We ran HSE06 on GaSc2BP4 in Pm and found that its heat of formation is -0.63 eV per atom.

When hcp Ir in P63/mmc is calculated with PBEsol+SOC, the mean density of states in a window of roughly ±0.2 eV centred on EF is 1.136 states/eV per atom and the average Fermi velocity is 5.012 10⁵ m/s.

When Ti2VSn in P4/mmm (with the lattice vectors of Ti2TaSn) is calculated with r²SCAN+rVV10, the mean density of states in a window of roughly ±0.2 eV centred on EF is 0.822 states/eV per atom and the average Fermi velocity is 2.997 10⁵ m/s.

When Ni2CuAl in Pmmm is calculated with PBEsol, the bulk modulus B is 184 GPa.

When Ba2HfS2Se2 in I4/mmm is calculated with DD-r²SCANH, the calculated direct gap Eg,dir is 1.803 eV.

We ran PET-OMat-S (machine-learned potential) on Mg4PtCu in I422 (remark: without LO-TO splitting) and found that its highest phonon wavenumber at q = 0 (without LO–TO splitting) is 273 1/cm.

We ran PBEsol on MgRuGa in Cmcm and found that its V/N is 15.5 Å^3/atom.

When ordered In0.5Al0.5N in R3m (+3% equibiaxial strain in (10-10), other strain components zero) is calculated with HSE06, the calculated band gap is 1.56 eV. In the lab, In0.5Al0.5N (alloy, wurtzite, P63mc) shows an optical gap of 2.56 eV (film, sputtered on sapphire, degenerate n-type 10^20-10^21 cm-3, Burstein-Moss shifted).